## Ca2ZrO4 in Pbam
MACE-MPA-0 (machine-learned potential) results
lowest zone-center optical phonon frequency (negative if imaginary): 88.20 cm-1

## Co2PdNi2 in I4/mmm
EAM (force field) results
lowest zone-center optical phonon frequency (negative if imaginary): 105.0 cm-1

## MoCo2 in P6_3/mmc
MACE-MPA-0 (machine-learned potential) results
lowest zone-center optical phonon frequency (negative if imaginary): 68.91 cm-1

## Mg2Zn3S4Te in R3m
PBEsol results
lowest zone-center optical phonon frequency (negative if imaginary): 23.96 cm-1

## Mg2Rh3In in P4/mmm
PBEsol results
lowest zone-center optical phonon frequency (negative if imaginary): 102.3 cm-1

## Zr2Co2Cu in P4/mbm
PET-OMat-S (machine-learned potential) results
lowest zone-center optical phonon frequency (negative if imaginary): 45.78 cm-1

## Ti3Se in Cmcm
PBEsol results
lowest zone-center optical phonon frequency (negative if imaginary): 97.25 cm-1

## NiCuAl2 in Fm-3m
PET-OMat-S (machine-learned potential) results
lowest zone-center optical phonon frequency (negative if imaginary): 142.8 cm-1

## NiAuSn6 in R-3
PET-OMat-S (machine-learned potential) results
lowest zone-center optical phonon frequency (negative if imaginary): 40.50 cm-1

## BaSI in C2/m
PET-OMat-S (machine-learned potential) results
lowest zone-center optical phonon frequency (negative if imaginary): 47.32 cm-1

## HfAuIn in Cmcm
PET-OMAD-S (machine-learned potential) results
lowest zone-center optical phonon frequency (negative if imaginary): 44.48 cm-1

## IrRh4In5 in P4/mmm
MACE-MPA-0 (machine-learned potential) results
lowest zone-center optical phonon frequency (negative if imaginary): 48.49 cm-1

## InAuCuBi in P3m1
PET-MAD-S 1.6 (machine-learned potential) results
lowest zone-center optical phonon frequency (negative if imaginary): 65.62 cm-1

## VSe2H in R3m
rVV10 results
lowest zone-center optical phonon frequency (negative if imaginary): 136.3 cm-1

## La2ScAg in P4mm
PBEsol results
lowest zone-center optical phonon frequency (negative if imaginary): 59.31 cm-1

## ordered Ba2As0.5P0.5 in P4/mmm
PBEsol results
lowest zone-center optical phonon frequency (negative if imaginary): 40.11 cm-1